Q: What does DFT (r2SCAN) give for Sn$_{2}$Ni$_{30}$Hf$_{8}$C (space group P4/mmm) (spin polarisation off)?
A: The E$_{form}$ is -0.34 eV per atom.

Task: estimate the DFT (r2SCAN) result for ThGeO (space group I4$_{1}$/amd).
Answer: G 60 GPa and modulus of elasticity 157 GPa